Calculated properties

| crystal | system | theory | remark | result |
|---|---|---|---|---|
| Y solute at the Σ11 (332)/[1-10] symmetrical tilt grain boundary of bcc Mo | substituting on the most compressed Mo site, one solute atom per 0.93 nm² | DFT (r2SCAN) | this method missed its lab check | E<sub>seg</sub> relative to a substitutional site in bulk Mo (negative if bound) 0.20 eV |
| Cu at the coincidence interface of Mo(110) with Ti(0001) | one solute atom per 1.05 nm², matched at 15:14 surface cells, rotated by 0.4°, Ti strained by 1.4% and -0.6% | RPBE | not checked against measurements; an idealized interface, with no sites tried inside the Ti; the partner has distorted; may depend strongly on the coverage | solute binding energy at the most stable site relative to a substitutional site in bulk Mo, negative if bound -1.23 eV |
| gold at the Mo(110)//bcc Ta(110) coincidence interphase boundary | one solute atom per 0.63 nm², matched at 9:8 surface cells, rotated by 19.5°, Ta strained by 1.1% and 1.1% | DFT (PBEsol) | not checked against measurements; an idealized interface, with no sites tried inside the Ta; an atom of the conductor has entered the other material | solute binding energy at the most stable site relative to a substitutional site in bulk Mo, negative if bound -0.91 eV |
| Ag at the coincidence interface of Mo(110) with two sheets of graphene | substituting on the most open Mo site, one solute atom per 1.12 nm², matched at 16:22 surface cells, rotated by 6.2°, graphene strained by -0.1% and -2.6% | r2SCAN+rVV10 | not checked against measurements; an idealized interface, with no sites tried inside the graphene | E<sub>seg</sub> relative to a substitutional site in bulk Mo (negative if bound) -1.38 eV |